DFT results

compound, symmetry, method, result
orthorhombic Ba2GaBiSb, "Pmmn, #59", r2SCAN+rVV10, Fermi-level DOS projected onto Ba 5d orbitals (per eV per Ba atom) 0.40; Fermi-level DOS projected onto Ga 4s orbitals (per eV per Ga atom) 0.072; Fermi-level DOS projected onto Ga 4p orbitals (per eV per Ga atom) 0.80; Fermi-level DOS projected onto Bi 6s orbitals (per eV per Bi atom) 0.027; Fermi-level DOS projected onto Bi 6p orbitals (per eV per Bi atom) 0.22; Fermi-level DOS projected onto Sb 5s orbitals (per eV per Sb atom) 0.002
Sr3Y4S8, C2/m, r2SCAN+rVV10, Fermi-level DOS projected onto Sr 4d orbitals (per eV per Sr atom) 0.22; Fermi-level DOS projected onto Y 4d orbitals (per eV per Y atom) 0.61; Fermi-level DOS projected onto S 3p orbitals (per eV per S atom) 0.038